Simulation summary

1. delafossite AlAgO₂ [R-3m], Sb incorporated on the Al sublattice, sublattice concentration 1/16: HSE06 hybrid DFT (remark: doubtful: it includes the strain energy of another functional's geometry) substitutional energy 7.6 eV
2. In₃AgP₂Te₂ [P-4m2], Pb incorporated on the In sublattice (next to 2 P and 2 Te), sublattice concentration 1/12: HSE06 hybrid DFT (remark: doubtful: it includes the strain energy of another functional's geometry) substitutional energy 1.4 eV
3. palladium tin sulfide Pd₃Sn₂S₂ [I2₁3], Te incorporated on the S sublattice, sublattice concentration 1/8: PET-MAD-S 1.6 (machine-learned potential) substitutional energy 0.6 eV
4. Sc₄SiS₃ [I4/mmm], P incorporated on the S sublattice (site 1 of 2), sublattice concentration 1/12: DFT (PBEsol) substitutional energy 0.9 eV
5. Ga₇NAs₆ [I-4m2], Al incorporated on the Ga sublattice (site 2 of 4), sublattice concentration 1/14: TM (remark: doubtful: it includes the strain energy of another functional's geometry) substitutional energy -0.2 eV
6. Pd-In compound Pd₃In₇ [Im-3m], As incorporated on the Pd sublattice, sublattice concentration 1/12: r2SCAN meta-GGA substitutional energy 2.1 eV
7. MgCN₂ [R-3m], Pt incorporated on the Mg sublattice, sublattice concentration 1/16: DFT (PBEsol) substitutional energy 5.2 eV
8. Si₆Ge₅Sn [Pm], B incorporated on the Si sublattice (site 4 of 6), sublattice concentration 1/24: HSE06 hybrid DFT substitutional energy 1.1 eV